{"formula": "orthorhombic AgCuIn2", "sg": "Pmm2, #25", "xc": "PBEsol", "heat of formation [eV atom⁻¹]": 0.10}